compound	space group	system	functional	remark	result
Y₄RuSe₃	Cmmm	-	DFT (PBEsol)	-	near-Fermi-level density of states (DOS, window half-width ≈ 0.4 eV) 0.550 states/eV per atom
YZr3N4	Cmmm	neutral H interstitial, 32-atom cell	BEEF-vdW	-	near-Fermi-level density of states (DOS, window half-width ≈ 0.4 eV) 0.289 states/eV per atom
Zr₂CuAg₃Si₄	C222	-	DFT (PBEsol)	doubtful: it relaxed to a cell whose proportions differ from the given one's by over 8%	near-Fermi-level density of states (DOS, window half-width ≈ 0.4 eV) 0.298 states/eV per atom; mixing energy relative to ZrCu₂Si₂ and ZrAg₂Si₂ in the I4/mmm structure 19.03 meV per atom
Ca₂Cu₃Zn	Fmmm	neutral vacant Zn site (Va_{Zn}), 36-atom cell	r²SCAN+rVV10	-	near-Fermi-level density of states (DOS, window half-width ≈ 0.4 eV) 0.437 states/eV per atom
Pd₉GaSn₂	I4mm	neutral vacant Sn site (Va_{Sn}) (site 2 of 2), 24-atom cell	N12	-	near-Fermi-level density of states (DOS, window half-width ≈ 0.4 eV) 0.711 states/eV per atom
Mn₄CrO₈	C2/m	neutral vacant Mn site (Va_{Mn}) (site 1 of 3), 26-atom cell	DFT (PBEsol)	not the ground state	near-Fermi-level density of states (DOS, window half-width ≈ 0.4 eV) 0.374 states/eV per atom; spin polarization near E_F 31.67 %; total magnetization of the cell 27.85 μB; maximum spin magnetic moment on a single atom 3.955 μB
VCr2Mn3	P4/mmm	neutral Mn vacancy (next to 4 Cr and 4 V), 24-atom cell	hybrid DFT (HSE06)	doubtful: a missing or small moment may come from starting with too little spin, or none	near-Fermi-level density of states (DOS, window half-width ≈ 0.4 eV) 0.780 states/eV per atom
VAu	P4/nmm	neutral O interstitial (Oᵢ), 32-atom cell	HSE12s	-	near-Fermi-level density of states (DOS, window half-width ≈ 0.4 eV) 0.551 states/eV per atom
Ba₂Au₃Ge	Pmm2	neutral vacant Ba site (Va_{Ba}) (next to 8 Au and 4 Ge), 24-atom cell	hybrid DFT (HSE06)	-	near-Fermi-level density of states (DOS, window half-width ≈ 0.4 eV) 0.371 states/eV per atom
LiSr₂RuO₆	Fm-3m	neutral vacant Ru site (Va_{Ru}), 40-atom cell	OFR2	-	near-Fermi-level density of states (DOS, window half-width ≈ 0.4 eV) 0.645 states/eV per atom
W₂Co₂NiRh	C2	-	BEEF-vdW	-	near-Fermi-level density of states (DOS, window half-width ≈ 0.4 eV) 1.094 states/eV per atom
Ti₂Ir₆B	P4/mmm	substitutional Ru impurity at the Ir site (Ru_{Ir}) (13-fold site), 1 in 24	hybrid DFT (HSE06)	-	near-Fermi-level density of states (DOS, window half-width ≈ 0.4 eV) 0.261 states/eV per atom
ordered W₀.₂₅Mo₀.₇₅	P2/m	neutral N interstitial (Nᵢ), 32-atom cell	DFT (r2SCAN)	-	near-Fermi-level density of states (DOS, window half-width ≈ 0.4 eV) 0.594 states/eV per atom
La3Ir2	R-3	-	hybrid DFT (HSE06)	-	near-Fermi-level density of states (DOS, window half-width ≈ 0.4 eV) 0.646 states/eV per atom
GeBiTe₃	P-1	neutral F interstitial (Fᵢ), 30-atom cell	DFT-LDA	-	near-Fermi-level density of states (DOS, window half-width ≈ 0.4 eV) 0.454 states/eV per atom
Pt₈In₂P	Cmmm	substitutional Sn impurity at the In site (Sn_{In}), 1 in 6	DFT (PBEsol)	-	near-Fermi-level density of states (DOS, window half-width ≈ 0.4 eV) 0.410 states/eV per atom